DFT-PBEsol gives tetragonal Cs₂TeO₄ in #139 a C13 of 17.47 GPa, a C33 of 30.43 GPa, a C44 of 15.31 GPa, a ν (Hill average) of 0.201, an aggregate compressional wave velocity V_P of 3.597 km/s and a transverse sound velocity v_t of the polycrystalline aggregate of 2.201 km/s.
DFT-PBEsol predicts that trigonal Sr₄B₂O₆BrCl in #156 has a C13 of 27.56 GPa, a C33 of 76.90 GPa, a C44 of 18.01 GPa, a ν (Hill average) of 0.284, an aggregate compressional wave velocity V_P of 4.896 km/s and a transverse sound velocity v_t of the polycrystalline aggregate of 2.687 km/s.
hybrid DFT (HSE06) predicts that rhombohedral CaLa₂Ir intermetallic in #166 has a C13 of 11.71 GPa, a C33 of 34.33 GPa, a C44 of 6.66 GPa, a ν (Hill average) of 0.304, an aggregate compressional wave velocity V_P of 2.706 km/s and a transverse sound velocity v_t of the polycrystalline aggregate of 1.435 km/s.
hybrid DFT (HSE06) gives rhombohedral lead zirconium hafnium oxide Pb₂ZrHfO₆ in #160 a C13 of 79.42 GPa, a C33 of 196.6 GPa, a C44 of 54.10 GPa, a ν (Hill average) of 0.293, an aggregate compressional wave velocity V_P of 4.975 km/s and a transverse sound velocity v_t of the polycrystalline aggregate of 2.691 km/s.